trisilylamine adsorbed on bare TiN(111), ending in Ti, coverage 1.08 per nm², intact by r2SCAN+rVV10 (remark: this method missed its lab check; may include a change of the slab's magnetic state; the slab's magnetism is unchecked; the slab's magnetism is probably much exaggerated; at best metastable, as a reacted form is lower in r2SCAN+rVV10) -> E_ads (negative for stable adsorption) -6.75 eV
CH₃CCH on Al/Ni-terminated NiAl(110) by RPBE//rev-vdW-DF2 (remark: the same calculation in rev-vdW-DF2 missed its lab check) -> adsorption energy (negative values indicate binding) -1.13 eV, E_form using CH₄ gas and H₂ gas as references 3.83 eV